## Mg7ZnO8 [R-3m]
MACE-MPA-0 (machine-learned potential) results
formation energy: -2.7 eV/atom

## tetragonal Ba5Sr3Ca2Zn2 [I4mm], I4mm-ordered, unlike-pair fraction 29%
HSE results
density of states within about 0.4 eV of the Fermi level: 1.046 states/eV per atom